We ran GGA-PBEsol on ZrS2 (Pca21) (+1.5% uniaxial strain along [100], other dimensions held) and found that its lowest q = 0 optical phonon frequency ν_opt (minus sign if imaginary) is 86.61 cm⁻¹.
We ran MACE-MPA-0 (machine-learned potential) on IrPtNiAl3 (P4mm) and found that its lowest q = 0 optical phonon frequency ν_opt (minus sign if imaginary) is 64.14 cm⁻¹.
When tetragonal sodium octafluoroprotactinate(V) (I4/mmm, #139) is calculated with r²SCAN, the lowest q = 0 optical phonon frequency ν_opt (minus sign if imaginary) is 59.85 cm⁻¹, the average electronic part of the relative permittivity is 2.192, the mean long-wavelength refractive index is 1.480 and the ne − no is -0.011.
We ran GGA-PBE on PtAu (P4/mmm) (+1% biaxial strain in the (110) plane, other dimensions held) and found that its lowest q = 0 optical phonon frequency ν_opt (minus sign if imaginary) is 83.13 cm⁻¹.